crystal & symmetry & method & remark & energy of mixing from Ta3Nb2C5 and Ta3Nb2Si5 in the Immm structure [meV/atom] \\
\hline
Ta3Nb2Si3C2 & Imm2 & r2SCAN & doubtful: it includes the strain energy of another functional's geometry & 186.0 \\